Calculated properties

According to r²SCAN, an La atom inserted into amorphous W39Si23N38 (seeded in the largest open-volume sites and relaxed, site-averaged) (remark: this method missed its lab check; a learned potential made the glass; the glass settled further at some sites; some hops end in hardly any well; an estimate, as the glass settled further at some sites; single hops understate the barrier to diffusion) has a solution energy at the easiest hop's saddle (against bulk La) of 1.51 eV.

At the r²SCAN level, an Pt atom inserted into amorphous W2C (seeded in the largest open-volume sites and relaxed, site-averaged) (remark: this method missed its lab check; a learned potential made the glass; an estimate, as the glass settled further at some sites; single hops understate the barrier to diffusion) shows a solution energy at the easiest hop's saddle (against bulk Pt) of 2.91 eV.

According to r²SCAN, an extra Bi atom in amorphous Ta36Si14N50 (relaxed from the largest voids, mean over sites) (remark: this method missed its lab check; a learned potential made the glass; some hops end in hardly any well; the glass settled further at some sites; an estimate, as the glass settled further at some sites; other atoms move most in some hops; single hops understate the barrier to diffusion) has a solution energy at the easiest hop's saddle (against bulk Bi) of 4.95 eV.

At the RPBE on r2SCAN geometries level, an added V atom in a-TiN (seeded in the largest open-volume sites and relaxed, site-averaged) (remark: the same calculation in r2SCAN missed its lab check; a learned potential made the glass; the electronic state varies in some hops; an estimate, as the glass settled further at some sites; single hops understate the barrier to diffusion) shows a solution energy at the easiest hop's saddle (against bulk V) of 1.76 eV.